monoclinic HfO2 (P21/c), F on O's site next to Nb on Hf's site, in its lowest form at each charge
functional: HSE06 hybrid DFT
remark: the pair may not be bound; the supercell may bias an open shell's anisotropy; its two charges lie on unlike sites or axes; not checked against measurements
defect level E(+2/+1) − Ev, hydrostatic strain with ΔV/V₀ = -1.5%: 3.421 eV
defect level E(+2/+1) − Ev, hydrostatic strain with ΔV/V₀ = +1.5%: 3.371 eV
Fermi level above EV at which the stable charge state changes between +2 and +1, with -2% biaxial strain in the (001) plane: 3.590 eV
Fermi level above EV at which the stable charge state changes between +2 and +1, with +2% biaxial strain in the (001) plane: 3.252 eV
(+2/+1) charge transition level above the VBM at -1% strain under uniaxial stress along [100]: 3.447 eV
(+2/+1) charge transition level above the VBM at +1% strain under uniaxial stress along [100]: 3.322 eV

a-SiO2, one HF molecule, at one cell's bottleneck, in a ring of 9 Si and 9 O atoms, centred 2.34 Å from the nearest atom of the undisturbed glass, closest contact H to O 1.68 Å
functional: r2SCAN+rVV10
remark: a learned potential made the glass
hop distance over the barrier: 4.9 Å
maximum net displacement of a glass atom in the jump over the barrier: 0.4 Å
saddle-point energy of that single hop relative to its higher-energy endpoint (lower-precision settings): 0.37 eV
single-hop migration barrier from the deeper site (coarser settings): 0.48 eV